compound; space group; method; remark; mixing enthalpy with respect to P3m1 Ga2AsSb and P3m1 In2AsSb [meV per atom]
In3GaAs2Sb2; P3m1, no. 156; DFT (PBEsol); doubtful: it includes the strain energy of another functional's geometry; -2.926